a 4-atom Sb cluster on bare rutile TiO2(110), unreacted with the surface
functional: r²SCAN+rVV10
remark: this method missed its lab check; depends on the slab's thickness
E_upright/heaped − E_flat: -0.41 eV

cluster of 2 Cu atoms on Si(100)-(2×1) whose dimers each bear one NH2 group and one H atom, with the NH2 groups confined to one side of the row, unreacted with the surface
functional: r²SCAN+rVV10
remark: this method missed its lab check; may include a change of the surface itself; an atom lies within the surface; rests on an intact structure that is metastable against reacting with the surface; the heaped form may be barely stable, or a saddle
E_upright/heaped − E_flat: 0.80 eV

supported Sn_2 cluster on 1L PtSe2 (1T polytype), unreacted with the surface
functional: rev-vdW-DF2
remark: the same calculation in r2SCAN+rVV10 missed its lab check
E_upright/heaped − E_flat: 0.94 eV

supported Ti_5 cluster on bare GaN(10-10), unreacted with the surface
functional: r²SCAN+rVV10
remark: this method missed its lab check; rests on an intact structure that is metastable against reacting with the surface
E_upright/heaped − E_flat: 0.48 eV

supported Re_5 cluster on bare TiC(100), unreacted with the surface
functional: PBEsol
remark: the same calculation in r2SCAN+rVV10 missed its lab check
E_upright/heaped − E_flat: 0.04 eV

5-atom In cluster on the β-Si3N4(10-10) surface with NH2 and NH groups at 4.5 and 4.5 per nm², respectively, unreacted with the surface
functional: r²SCAN+rVV10
remark: this method missed its lab check; the flat form isn't level
E_upright/heaped − E_flat: -0.43 eV

a 2-atom Zn cluster on bare θ-TaN(0001), ending in Ta, unreacted with the surface
functional: RPBE
remark: the same calculation in r2SCAN+rVV10 missed its lab check
E_upright/heaped − E_flat: 0.94 eV

Cu_3 cluster on the clean m-WO3(001) surface, unreacted with the surface
functional: r²SCAN+rVV10
remark: this method missed its lab check
E_upright/heaped − E_flat: 0.80 eV

a 5-atom Al cluster on bare TaC(100), unreacted with the surface
functional: PBEsol
remark: the same calculation in r2SCAN+rVV10 missed its lab check; a larger cell may hold a lower, longer shape
E_upright/heaped − E_flat: 0.03 eV

supported Sb_3 cluster on bare InP(110), unreacted with the surface
functional: PBEsol
remark: the same calculation in r2SCAN+rVV10 missed its lab check
E_upright/heaped − E_flat: 0.62 eV

cluster of 5 platinum atoms on hydroxylated monoclinic HfO2(-111) with 2.3 terminal OH per nm² and 2.3 bridging OH per nm², unreacted with the surface
functional: r²SCAN+rVV10
remark: this method missed its lab check; the flat form isn't level
E_upright/heaped − E_flat: -0.07 eV

cluster of 4 platinum atoms on the tungsten (110) surface with half a monolayer of oxygen ordered (2×1) in threefold hollow sites, unreacted with the surface
functional: r²SCAN+rVV10
remark: this method missed its lab check; a larger cell may hold a lower, longer shape; rests on an intact structure that is metastable against reacting with the surface
E_upright/heaped − E_flat: -0.34 eV

3-atom palladium cluster adsorbed on the α-cristobalite SiO2(101) surface bearing 2.4 trimethylsiloxy and 2.4 OH groups per nm², unreacted with the surface
functional: r²SCAN+rVV10
remark: this method missed its lab check; may include a change of the surface itself; an atom lies within the surface; rests on an intact structure that is metastable against reacting with the surface; the flat form isn't level
E_upright/heaped − E_flat: 0.32 eV

a 6-atom Nb cluster on bare ZrN(100), unreacted with the surface
functional: RPBE
remark: the same calculation in r2SCAN+rVV10 missed its lab check
E_upright/heaped − E_flat: 0.93 eV

Mg_4 cluster supported on a MoTe2 monolayer, unreacted with the surface
functional: rev-vdW-DF2
remark: the same calculation in r2SCAN+rVV10 missed its lab check
E_upright/heaped − E_flat: 0.27 eV